Calculated properties

We ran HSE06-D3(BJ)//r2SCAN+rVV10 on the reaction N-H* + MoCl5 → N-MoCl4* + HCl at a full inhibitor layer of 2,2,6,6-tetramethyl-3,5-heptanedione (enol) (bound by Hthd + NH2* → C11H19O2* + NH3; 1.7 per nm²) on a-Si<sub>3</sub>N<sub>4</sub> with 4.3 NH<sub>2</sub>/nm² and 4.3 NH/nm² (1.16 nm² surface unit cell) (remark: not checked against measurements; a higher saddle may lie on the way; from a constrained structure, not a true saddle; its edge-sharing tetrahedra may be unusually reactive; its electronic state is in doubt; one patch of a glass that a learned potential made; the slab has a lower form) and found that its activation barrier (from the adsorbed state) is 1.52 eV. When the reaction SnH3* → SnH* + H2(g) (elimination from an adsorbed fragment; the group's H leaves with one of its own H atoms) at two bonded surface atoms (Ge-SnH3 and Ge-H) on otherwise H-covered Si(110) (1.25 nm² cell) is calculated with HSE06-D3(BJ)//r2SCAN+rVV10 (remark: not checked against measurements; a higher saddle may lie on the way; the surface rearranged as it relaxed), the activation barrier is 1.43 eV and the reverse barrier (from the adsorbed products) is 0.93 eV. We ran rev-vdW-DF2//r2SCAN+rVV10 on the reaction O-H* + Hf(NMe2)4 → O-Hf(NMe2)3* + HNMe2 (Hf(NMe2)4 = tetrakis(dimethylamido)hafnium) at a full inhibitor layer of acetic acid (bound by AcOH + OH* → C2H3O2* + H2O; 4.1 per nm²), less one molecule per cell, on amorphous MoO3 with 4.1 OH per nm² (a model of molybdenum's native oxide) (1.46 nm² cell) (remark: not checked against measurements; a structure isn't fully relaxed; from a constrained structure, not a true saddle; its electronic state is in doubt; one patch of a glass that a learned potential made; the reference layer relaxed to a lower form; the true top may be higher) and found that its activation barrier (from the adsorbed state) is 0.15 eV. When the reaction O-H* + Ru(PhEt)(Et-chd) → O-Ru(PhEt)(Et-chd·H)* (Ru(PhEt)(Et-chd) = (1-ethyl-1,4-cyclohexadiene)(ethylbenzene)ruthenium) on model SiOCH: methylated a-SiO<sub>2</sub>, 2.8 Si-CH<sub>3</sub> nm⁻², 1.4 OH nm⁻² (1.45 nm² surface unit cell) is calculated with optB88-vdW//r2SCAN+rVV10 (remark: r2SCAN+rVV10 missed its lab check on barriers; a lower path may exist; one patch of a glass that a learned potential made; the slab may have a lower form), the activation barrier (from the adsorbed state) is 1.26 eV and the transition-state energy (relative to the separated reactants) is 0.12 eV. When the reaction Si-H + H2O → Si-OH + H2 of one molecule with one Si-H bond in hydrogenated amorphous silicon, with 10% H (modelled as H12Si108) (at one 1.5 Å bond picked for a low transition state, with the attacked Si bonded to H at 1.50, Si at 2.30, Si at 2.32 and Si at 2.32 Å, and the leaving H to 1 Si) is calculated with r2SCAN+rVV10 (remark: barely checked against measurements; a learned potential made the glass; probably about 0.2 eV too low, to judge by coupled cluster on molecules), the activation barrier (from the molecule's lowest state beside the bond) is 1.61 eV. When the reaction Hf(NMe2)4 → Hf(NMe2)3* + NMe2* (dissociative adsorption) on bare InP(110) surface (surface cell area 1.47 nm²) is calculated with rev-vdW-DF2//r2SCAN+rVV10 (remark: r2SCAN+rVV10 missed its lab check on barriers; a lower path may exist; the saddle may be that of another motion), the activation barrier (from the adsorbed state) is 0.95 eV, the transition-state energy (relative to the separated reactants) is -0.70 eV, the reverse barrier is 0.03 eV and the overall barrier (largest rise from any state to a later one) is 0.95 eV. We ran HSE06-D3(BJ)//r2SCAN+rVV10 on the reaction 2 As (top layer) → As2(g) + a dimer vacancy (desorption of a group V dimer) at the two atoms of one dimer (bare As and bare As) on clean GaAs(001)-c(4×4)β, strained by +3.0% in its plane (central dimer of the block, 1.35 nm² surface cell) (remark: not checked against measurements; for the first to leave a perfect terrace; no saddle was found) and found that its activation barrier is 4.95 eV. We ran rev-vdW-DF2//r2SCAN+rVV10 on the reaction C3H4F3S* + H* → CF3C2H4SH at a full inhibitor layer of CF3C2H4SH (bound by CF3C2H4SH + OH* → C3H4SF3* + H2O; 2.7 per nm²) on amorphous Al<sub>2</sub>O<sub>3</sub> film surface with an areal OH density of 7.2/nm² (1.11 nm² surface unit cell) (remark: r2SCAN+rVV10 missed its lab check on layers' densities and losses; one patch of a glass that a learned potential made; the slab has a lower form) and found that its activation barrier is 0.19 eV, its reaction energy (to the adsorbed products) is 0.17 eV, its reaction energy (to the separated products) is 1.12 eV and its desorption energy of the gaseous product is 0.95 eV. When the reaction H* + H* → H2(g) (recombinative desorption) at the two atoms of the upper terrace's last dimer (Si-H and Si-H) on otherwise clean Si(001)-(2×1) with rebonded SB step edges (surface cell area 4.73 nm²) is calculated with r2SCAN+rVV10 (remark: this method missed its lab check on barriers; the steps were kept buckled, though a level form with spins is lower in some methods), the activation barrier is 2.44 eV and the reverse barrier (from the adsorbed products) is 0.50 eV. We ran HSE06-D3(BJ)//r2SCAN+rVV10 on the reaction SiF4(g) → SiF3* + F* (dissociative adsorption) at two neighbouring atoms of a step's edge (bare C and bare C) on otherwise H-covered 4H-SiC(0001) with bilayer steps (2.62 nm² cell) (remark: r2SCAN+rVV10 missed its lab check on barriers; a barrierless path may exist; a spin crossing wasn't calculated) and found that its activation barrier (from the adsorbed state) is 1.59 eV, its transition-state energy (relative to the separated reactants) is 1.31 eV, its reverse barrier is 2.37 eV and its overall barrier (largest rise from any state to a later one) is 1.59 eV. When the reaction Al-N + NH3 → Al-NH2 + H-N of one molecule with one Al-N bond in amorphous AlN network (one reaction site selected for a low transition state, bond length 1.86 Å, 4 N on the attacked Al, 4 Al on the leaving N, angles to that bond at N of 86°, 107° and 162°) is calculated with PBE0-D3(BJ) on r2SCAN+rVV10 geometries (remark: barely checked against measurements; a learned potential made the glass; other bonds change too; probably about 0.2 eV too low, to judge by coupled cluster on molecules; the search is unsure in glasses with a metal; includes the molecule's move from another atom, where it may react more easily; next to no barrier is left with zero-point energy; the attacked bond doesn't fully break), the activation barrier (from the molecule's lowest state beside the bond) is 0.14 eV. When the etch step SF6(g) → 3 F (each on 1 W) + SF3 (near the surface, with no covalent bond to it), where the SF3 is held as a cation (SF6 breaking its S-F bond) on bare WC(0001), ending in W (surface unit cell of 0.88 nm²) is calculated with r2SCAN+rVV10 (remark: not checked against measurements), the activation barrier (from the adsorbed state) is 0.19 eV, the transition-state energy (relative to the separated reactants) is -0.10 eV, the reverse barrier is 3.49 eV and the overall barrier (largest rise from any state to a later one) is 0.19 eV.